First-principles data

According to r2SCAN, an O atom (bonded to 1 In and 2 Ga; to 2 In and 2 Ga without the defect; 3.24 Å from the defect) at an O vacancy holding one H (charge +1; as H on metal; the missing O was bonded to 3 Ga; nearest metals Ga at 1.6 Å, Ga at 2.1 Å, Ga at 2.7 Å, Ga at 2.8 Å and In at 3.3 Å) in amorphous InGaZnO4 (cooled at 3 K/ps) (remark: not checked against measurements; a learned potential made the glass; includes a lasting rearrangement of the glass; without the cell's charged background, about 0.2 eV higher per unit of positive charge; with the core hole its sign may differ) has a ΔEB(O 1s, initial state) with respect to the pristine-film O average of 0.43 eV and a ΔEB(O 1s, initial state) with respect to the same site in the defect-free cell of -0.29 eV.
According to HSE06 on r2SCAN geometries, an O atom (bonded to 1 In, 2 Ga and 1 Zn; to 1 In and 2 Ga without the defect; 3.53 Å from the defect) at an O vacancy (charge 0; the missing O was bonded to 2 In and 1 Zn; nearest metals In at 1.6 Å, In at 2.3 Å, Ga at 2.8 Å, Zn at 2.9 Å and Ga at 3.4 Å) in amorphous In-Ga-Zn oxide (In:Ga:Zn = 3:2:1) (remark: such values missed their lab check; a learned potential made the glass) has a nuclear quadrupole coupling constant C_Q of ¹⁷O of -2.13 MHz.